{"compound": "lithium zinc gallium sulfide (LiZn2GaS4)", "space_group": "I-42m, #121", "method": "MACE-MPA-0+D3(BJ) (machine-learned potential)", "min. optical phonon freq. at Γ (imag. as negative) [cm-1]": 97.38}
{"compound": "TiAg", "space_group": "I41/amd", "method": "hybrid DFT (HSE06)", "remark": "doubtful", "Voigt–Reuss–Hill shear modulus [GPa]": 40.97, "E_VRH [GPa]": 108.7, "E − E(P4/mmm) [meV atom⁻¹]": -145.9, "Poisson's ratio from the Hill-averaged bulk and shear moduli": 0.327, "longitudinal acoustic velocity (polycrystalline average) [km/s]": 4.639, "isotropic aggregate VS [km/s]": 2.353}
{"compound": "intermetallic Co2PtNi3", "space_group": "P3m1, #156", "system": "(0001) biaxial strain, ε = -2.4%", "method": "DFT (r2SCAN)", "net spin moment [μ_B/atom]": 1.02}
{"compound": "Bi2RhIrBa2F2", "space_group": "P-4m2, #115", "method": "DFT (r2SCAN)", "mean density of states in a window of roughly ±0.2 eV centred on EF [states/eV per atom]": 0.546}
{"compound": "InBi2S4I", "space_group": "C2/m, #12", "system": "(001) biaxial strain, ε = -1.5%", "method": "DFT-PBEsol", "CBM effective mass [m₀]": 0.35}
{"compound": "HfTi2Zn2Al2", "space_group": "C2/m", "system": "+1.5% biaxial strain in the (001) plane", "method": "r²SCAN+SOC", "remark": "doubtful: the average over energy may be far from the value at the Fermi level itself, and can even change the other way", "mean density of states in a window of roughly ±0.4 eV centred on EF [states/eV per atom]": 0.700}
{"compound": "SnCs2Cl5Br", "space_group": "I4mm, #107", "system": "constrained to the Cs2GeCl5Br lattice", "method": "DD-RSH-CAM", "computed Eg [eV]": 5.11}
{"compound": "H6VO3F3", "space_group": "R3m", "system": "at 3 GPa", "method": "PET-OMat-S+D3(BJ) (machine-learned potential)", "mean atomic volume [Å3/atom]": 8.7}
{"compound": "intermetallic PtPd2Au", "space_group": "P4/mmm, #123", "method": "PET-OMat-S (machine-learned potential)", "c44 [GPa]": 56.39, "Poisson's ratio from the Hill-averaged bulk and shear moduli": 0.395, "longitudinal acoustic velocity (polycrystalline average) [km/s]": 3.778, "isotropic aggregate VS [km/s]": 1.571, "Debye temperature from elastic constants [K]": 210.2}
{"compound": "intermetallic SmAg2Zn", "space_group": "C2/c, #15", "method": "PET-OMat-S (machine-learned potential)", "min. optical phonon freq. at Γ (imag. as negative) [cm-1]": 35.28}
{"compound": "nickel nitride (Ni3N2)", "space_group": "R-3c, #167", "method": "DFT-PBEsol", "theoretical density [g cm⁻³]": 7.474, "average nearest-neighbour interatomic distance [Å]": 1.942, "length of lattice vector a [Å]": 5.050, "cell length c [Å]": 12.32, "mean Ni-site bond distance (CN = 4) [Å]": 1.968, "experiment": "Ni3N2 (phase not stated): density 7.52 g/cm³"}
{"compound": "C2H6Cd", "space_group": "P21/c, #14", "system": "constrained to the C2H6Zn lattice", "method": "r²SCAN+D3(BJ)", "computed Eg [eV]": 3.98}